Calculated properties

At the PBEsol level, P_C (site 2 of 2) in Si7C (Cm, no. 8) (substitution level 1/4) (remark: doubtful: it relaxed to a cell whose proportions differ from the given one's by over 8%) shows a density of states within about 0.4 eV of the Fermi level of 0.115 states/eV per atom.
According to HSE06, V_Ti^0 in TiNb2Pt (P4_2/mmc, no. 131) (cell size N_atoms = 32) has a density of states within about 0.4 eV of the Fermi level of 0.602 states/eV per atom.